Simulation summary

- MoSe₄Ti in P-6m2, neutral point defect V_{Mo}, 24-atom host supercell, chemical potentials taken from the elemental phases: optB88-vdW (remark: doubtful: it includes the strain energy of another functional's geometry) E_f 4.83 eV
- (11-20) ordered HgS₀.₅Se₀.₅ surface in P3m1, 4.3-Å-thick slab: LDA electron affinity χ 4.33 eV
- ordered In₁.₅Al₀.₅O₃ in R3, neutral point defect V_{In} (site 1 of 3), 40-atom supercell: PBEsol average outward breathing displacement of the defect's nearest neighbours 0.163 Å, maximum host-atom displacement 0.197 Å
- ordered W₀.₇₅Mo₀.₂₅Se₁.₅Te₀.₅ in Pm, neutral point defect Se_{Te} (next to 3 W), 24-atom supercell: LDA calculated largest gap near EF 0.749 eV, calculated E_LUMO − E_HOMO 0.749 eV